Computed values

## kappa-phase Hf9Mo4Fe
r²SCAN results
remark: the magnetic order is undecided
largest atomic moment: 0.95 μB
magnetisation: 0.05 T
size of the spin polarisation at Fermi level: 9 %
lead of parallel spins over the best other order: -1 meV per magnetic atom

## Nb-1212 (Sr2GdCu2NbO8) [I4/mcm]
r2SCAN+U, with PBEsol+U's ε∞ results
highest vibration at Γ, with the longitudinal shift: 856 cm⁻¹

## BaZnOTe [R3m]
evGW0 results
computed band gap: 3.45 eV

## KNaTeO3 [P-3]
r2SCAN with the gap of HSE06, with independent particles results
film's extinction coefficient k at 532 nm: 0.00
film's refractive index n at 532 nm: 1.76

## SrCa3La2Bi2O12 [P1]
r2SCANh, of the electrons alone, at long wavelengths results
birefringence: 0.033
refractive index: 1.988

## monoclinic FeGe, (110) face
r²SCAN results
work function: 4.77 eV

## In7GaP8 [F-43m]
HSE results
computed band gap: 1.41 eV

## MoSi2-type HfPd2
r²SCAN results
width of the hyperbolic range of photon energy: 0.00 eV
chroma C*: 2
lightness L*: 67
redness a*: 2
yellowness b*: 0.0
least plasma energy over polarisations: 4.03 eV

## Ho2Ge2O7 pyrochlore, element: Ho
r2SCAN, harmonic results
lowest optical phonon at Γ (negative if imaginary) by r2SCAN: 59 cm⁻¹
highest phonon at Γ without the LO shift by r2SCAN: 763 cm⁻¹
lowest phonon among the waves that double the cell (negative if imaginary) by r2SCAN: 60 cm⁻¹
most imaginary phonon (negative, or 0 if there is none) by r2SCAN: 0 cm⁻¹
top of the phonon spectrum by r2SCAN: 788 cm⁻¹
mean phonon frequency by r2SCAN: 383 cm⁻¹

## Mg2GeO4 [C2/m]
r²SCAN results
density: 3.96 g/cm³
energy above competing phases: 181 meV/atom
cohesive energy: 5.05 eV/atom
lab value: Mg2GeO4 (olivine, Pnma): density = 4.04 g/cm³

## CuGeAsS [Pca21]
HSE results
net magnetic moment: 0.00 μB/atom

## SrZrP2 [R-3m]
r²SCAN results
bulk modulus: 81 GPa